Calculated properties

OH-covered a-SiO$_2$ with 4.1 OH nm⁻², reaction O-H* + O-Fe(C5H5)* → (O)2Fe* + CpH (later ligand exchange; following O-H* + FeCp2 → O-Fe(C5H5)* + CpH; the grafted Fe is bonded to one O and one OH of the surface), surface supercell of 1.45 nm² by rev-vdW-DF2//r²SCAN+rVV10 (remark: not checked against measurements; may be largely strain; one patch of a glass that a learned potential made) -> ΔE to the non-interacting products (reaction energy) 1.63 eV
cristobalite-like GeSe$_2$ in I$\bar{4}$2d, Rh atom occupying a Ge lattice site (RhGe) by r²SCAN+rVV10 (remark: the spin is unsure) -> unpaired-electron count n$_{unp}$ at a net charge of +1 0.0, unpaired-electron count n$_{unp}$ at a net charge of 0 1, unpaired-electron count n$_{unp}$ at a net charge of -3 0.0, Rh site-projected magnetic moment inside the PAW augmentation sphere, defect charge 0 0.41 μB
gaseous Ru(C15H19)2 (C15H19 has SMILES CC(C)c1c[c-](C(C)C)c2ccccc12), from the crystalline phase in P21/c with Z$_{prim}$ = 4, hypothetical structure borrowing the Fe analogue's packing by rev-vdW-DF2 -> dipole moment 0.56 D, mean Ru–C bond distance 2.203 Å
Cu in Fm-3m, ordered alloy with Hf on 1 of 16 Cu sites, neutral Cu15Hf cell of symmetry Im-3m, in tension along [110], other stresses relaxed by GGA-PBEsol -> true tensile stress at 1% strain 1.22 GPa, true tensile stress at 2.5% strain 2.58 GPa, true tensile stress at 3.8% strain 3.42 GPa, true tensile stress at 4.4% strain 3.70 GPa, true tensile stress at 5% strain 3.92 GPa, true tensile stress at 6.2% strain 4.04 GPa
anatase TiO2 in I41/amd, vacancy of Ti, net spin 2 μB at charge 0 and 1 μB at charge -1, in a metastable form at charge -1 by r²SCAN (remark: one charge is never the lowest (negative U); from an extrapolated curve; such values missed their lab check) -> relaxation energy in charge state -1, from the equilibrium geometry of charge state 0 1.44 eV, Huang–Rhys factor on the q = -1 potential energy surface, starting from the q = 0 structure 37
bare monoclinic HfO2(001), C atom (in C2H5; bonded to 2 H and C, and to Hf of the surface) of reacted AlEt3 (split into C4H10Al (on Hf and O) and C2H5 (on Hf)), coverage 0.95 per nm² by HSE06 ΔSCF on r²SCAN+rVV10 geometries (remark: not checked against measurements; the surface is metastable, as it has a lower form; other products may be lower) -> ΔBE(C 1s) vs. C bonded to 2 H, C and Al in AlEt3(g) -0.87 eV
O_i point defect near the interface of a-HfO$_2$ on a-Al$_2$O$_3$, on the a-Al$_2$O$_3$ side, 0.9 Å from interface 2, bonds: 2 O at charge +2, 2 Al and 2 Hf at charge -2 by HSE (remark: one site in one model; a metastable level; the glass itself may hold the carrier; the defect moves or rebonds away from this site; not converged with the cell's size; its depth differs with its charge; this method missed its lab check) -> (+1/0) charge transition level above the VBM of amorphous HfO$_2$ 0.45 eV, trap level (+1/0) below E$_C$ of a-HfO$_2$ 5.10 eV, (+1/0) charge transition level above the VBM of amorphous Al$_2$O$_3$ 0.25 eV, trap level (+1/0) below E$_C$ of a-Al$_2$O$_3$ 5.19 eV
gaseous MoO2H, name: hydridodioxomolybdenum by binary-encounter-Bethe (BEB) theory on G0W0 levels//ωB97X-D3(BJ) (remark: not checked against measurements) -> rate coefficient for ionization by electron impact (Maxwell–Boltzmann distribution, k_BT_e = 2 eV) 1.7e-16 m³/s, rate coefficient for ionization by electron impact (Maxwell–Boltzmann distribution, k_BT_e = 3 eV) 1.5e-15 m³/s, rate coefficient for ionization by electron impact (Maxwell–Boltzmann distribution, k_BT_e = 5 eV) 1e-14 m³/s, rate coefficient for ionization by electron impact (Maxwell–Boltzmann distribution, k_BT_e = 10 eV) 5.5e-14 m³/s
ferroelectric NbLiO$_3$ in R3c, vanadium atom occupying a Li lattice site, atoms exchanged with reservoirs of the pure elements by HSE (remark: a hybrid suits this metal reservoir poorly; not checked against measurements) -> defect formation energy E^f for a mid-gap Fermi level -2.79 eV, most stable charge state with the Fermi level at midgap 3 e, defect formation energy of the +4 charge state for E$_F$ at the valence band edge -12.54 eV, defect formation energy of the +3 charge state for E$_F$ at the valence band edge -10.48 eV, defect formation energy of the +2 charge state for E$_F$ at the valence band edge -7.83 eV, defect formation energy of the +1 charge state for E$_F$ at the valence band edge -3.96 eV
4-atom Sb cluster on Si(100)-(2×1):H with one H on each dimer atom, most favorable adsorption geometry found, cluster unreacted with the surface by rev-vdW-DF2 (remark: the same calculation in r2SCAN+rVV10 missed its lab check; a much lower form may have been missed; rests on an intact structure that is metastable against reacting with the surface; the flat form isn't level) -> average adatom–adatom binding energy per atom of the cluster, isolated-adatom reference (positive = attractive) 2.04 eV, detachment energy of one atom to an isolated adatom 3.49 eV, energy to split into supported clusters of 2 and 2 atoms 2.91 eV
clean (2×2)-reconstructed InN(0001) with indium adatoms, reaction GeH4(g) → GeH3* + H* (dissociative adsorption; GeH3 goes to the In rest atom and H to the In adatom) at an adatom and the nearest rest atom (bare In and bare In), surface supercell of 1.30 nm² by r²SCAN+rVV10 (remark: this method missed its lab check on barriers; the path was followed in a higher electronic state) -> ΔE‡ measured from the infinitely separated reactants 0.17 eV
amorphous In-Ga oxide (In:Ga = 1:1), In atom (bonded to 5 O at 2.05 to 2.16 Å), defect-free, quenched sample 8 by r²SCAN with semicore states (remark: such values missed their lab check, which had only other elements; a learned potential made the glass) -> QCC C_Q for In-115 292 MHz
O vacancy near the o-HfO$_2$(100)/a-SiO$_2$ interface, within a-SiO$_2$, 5.9 Å beyond interface 2, first shell of 2 Si by HISS (remark: one site in one model; a metastable level in HSE06; the same calculation in HSE06 missed its lab check) -> position of the +2/+1 level above the valence-band top of orthorhombic HfO$_2$ 2.97 eV, position of the +1/0 level above the valence-band top of orthorhombic HfO$_2$ 1.32 eV
reaction [Ru(C$_6$H$_5$N$_3$)(H$_2$O)$_5$]³⁺ + C$_6$H$_5$N$_3$ ⇌ [Ru(C$_6$H$_5$N$_3$)$_2$(H$_2$O)$_4$]³⁺ + H$_2$O in aqueous solution, ligand, in any protonation state: benzotriazole by PBE0-D3(BJ)/SMD//B3LYP-D4 with no outer waters (remark: the same calculation in ωB97M-V/SMD missed its lab check; the method's mean absolute error on like measurements is 10.0 log units) -> decadic logarithm of the complexation constant at 25 °C 8.1
amorphous In-Zn oxide (In:Zn = 2:1), In atom (bonded to 5 O at 2.09 to 2.31 Å), defect-free, quenched sample 8 by r²SCAN with semicore states (remark: such values missed their lab check, which had only other elements; a learned potential made the glass) -> QCC C_Q for In-115 237 MHz
GaN, Al atom occupying a Ga lattice site neighboring a Be atom occupying a Ga lattice site (AlGa–BeGa), total magnetic moment 1 μB for q = 0 and 0 μB for q = -1 by r²SCAN + one-dimensional multiphonon theory with HSE06 coupling (remark: one charge would lose its carrier to a band; such values missed their lab check badly, and real capture can be far faster) -> electron-capture cross section of the 0 charge state at 300 K, direct multiphonon process 7.4e-24 cm²
GaAs, Ga on the As site neighboring a Zn atom occupying a Ga lattice site (GaAs–ZnGa), charge-state-specific ground-state geometry by DD-r²SCAN -> V$_{rel}$ (q = -1, E$_F$ = VBM) 6.4 Å3, relaxation volume in charge state -1 with the Fermi level at the conduction band minimum -11.8 Å3, ∂E^f/∂ε$_{biax}$, (001) plane, tensile ε > 0, q = -1, E$_F$ = VBM -34 meV/%, dE_f/dε for uniaxial stress ∥ [110] (ε > 0 in tension, q = -1, E$_F$ = E$_{VBM}$, min. over orientations) -49 meV/%, maximum strain derivative of the defect formation energy over orientations, uniaxial tension along [110], charge state -1, Fermi level at the VBM 15 meV/%
8-formula-unit perovskite SrZrO$_3$ cell containing 1 Mg and 1 W in place of Zr atoms, zero-stress geometry in P$\bar{1}$, lowest-energy atomic arrangement found, axes chosen so that a$_{pc}$ ≤ b$_{pc}$ ≤ c$_{pc}$ by PBEsol on r²SCAN+rVV10 geometries (remark: not checked against measurements) -> site-averaged aa component of the W Born effective charge tensor 8.15 e, average Z*$_{bb}$(W) 8.29 e, mean Z*$_{cc}$(W) 6.45 e, site-averaged aa component of the Mg Born effective charge tensor 2.44 e, average Z*$_{bb}$(Mg) 2.46 e, mean Z*$_{cc}$(Mg) 2.75 e
polar orthorhombic (Pca21) ZrO2 with Ca on 6.25% of the cation sites and Ta on 12.5% of the cation sites, stress-free, one quasi-random Zr26Ta4Ca2O64 cell, uniform polarization reversal with oxygen crossing the cation planes, through Pbcm by GGA-PBEsol (remark: the same calculation in r2SCAN+rVV10 missed its lab check; real films switch at far lower fields) -> intrinsic E$_c$ from the steepest slope of the path (forward) 15.2 MV/cm, intrinsic coercive field from the maximum slope of the switching path, backward 18.5 MV/cm
bare Ge(100) in the p(2×2) buckled-dimer reconstruction, C atom (in CH3; bonded to 3 H, and to Ge of the surface) of the adsorbed product of the step InMe3 → InMe2* + Me*, adsorbate coverage of 0.78 per nm² by PBEsol ΔSCF on r²SCAN+rVV10 geometries (remark: not checked against measurements; the product may have lower forms) -> C 1s binding energy shift with respect to C bound to 3 H and one In in gaseous trimethylindium -0.87 eV
reaction Al(CH3)2Cl* → Al(CH3)2* + Cl* on Al-terminated θ-CuAl2(001) precovered with 3.8 (Cp) per nm², A = 1.83 nm² by r²SCAN+rVV10//rev-vdW-DF2 (remark: the same calculation in rev-vdW-DF2 missed its lab check on clean surfaces' barriers; the surface itself rearranges; an adsorbed state may be short-lived; the barrier may be far too high, as the path may not begin at the reactant's lowest pose; the layer rearranges into a higher form than its reference, and a lower one may exist; the search may have missed a lower arrangement of the layer; only an estimate, as no saddle converged) -> energy barrier for the surface reaction from the adsorbed initial state 1.41 eV
amorphous In-Ga-O with In:Ga = 2:1, Ga atom (bonded to 5 O at 1.82 to 2.19 Å), defect-free quenched configuration #3 by LAK on r²SCAN geometries (remark: such values missed their lab check; a learned potential made the glass) -> nuclear quadrupole coupling constant C_Q of ⁷¹Ga -26.9 MHz
rutile SnO$_2$ in P4$_2$/mnm, Os atom occupying a Sn lattice site (OsSn), charge +3, spin 1/2, about D2h symmetry, nucleus: Sn with 6 O at 2.03 to 2.23 Å, 3.8 Å from the atom with the most spin, mean of 4 alike by PBEsol on HSE06 geometries (remark: the isotropic part lacks core polarization) -> isotropic component of the tin-119 hyperfine tensor -31.5 MHz, anisotropic part (A∥ − a)/2 of the ¹¹⁹Sn hyperfine interaction -3.78 MHz
an O vacancy with added H near the interface of orthorhombic Hf0.5Zr0.5O2(100) on amorphous SiO2, 5.9 Å into the orthorhombic Hf0.5Zr0.5O2 from interface 1 by r²SCAN (remark: one site in one model; not checked against measurements) -> binding energy (positive if bound) relative to interstitial H 6.2 Å into the orthorhombic Hf0.5Zr0.5O2 (Fermi level at mid-gap of orthorhombic Hf0.5Zr0.5O2) 1.11 eV, binding energy (positive if bound) relative to interstitial H 6.2 Å into the orthorhombic Hf0.5Zr0.5O2 (Fermi level at the CBM of orthorhombic Hf0.5Zr0.5O2) 0.46 eV